Computed values

Task: estimate the r²SCAN result for K3U2HfS6 [C2/m].
Answer: density of states at the Fermi energy including spin-orbit interaction 0.33 per eV per atom

Q: What does r²SCAN give for Ca2IrAu3Ga4 [P-4m2]?
A: The density of states at the Fermi energy including spin-orbit interaction is 0.32 per eV per atom.

Q: What does r²SCAN give for Sc4GaAsTe2 [P2/m]?
A: The density of states at the Fermi energy including spin-orbit interaction is 0.26 per eV per atom.

Q: What does r²SCAN give for HfNbSi2 [Pmc21]?
A: The density of states at the Fermi energy including spin-orbit interaction is 0.42 per eV per atom and the atomisation energy per atom including spin-orbit effects is 6.14 eV per atom.

Task: estimate the r²SCAN result for Ni2Rh4IrPt2 [C2/m].
Answer: density of states at the Fermi energy including spin-orbit interaction 1.15 per eV per atom and atomisation energy per atom including spin-orbit effects 5.21 eV per atom

Task: estimate the r²SCAN+rVV10 result for Au2AlTe3 [Cc].
Answer: density of states at the Fermi energy including spin-orbit interaction 0.42 per eV per atom

Task: estimate the r²SCAN result for HfNi4Al3 [P4/mmm].
Answer: density of states at the Fermi energy including spin-orbit interaction 0.47 per eV per atom and atomisation energy per atom including spin-orbit effects 4.99 eV per atom

Q: What does r²SCAN give for Pt5InSb [P4/mmm]?
A: The density of states at the Fermi energy including spin-orbit interaction is 0.20 per eV per atom.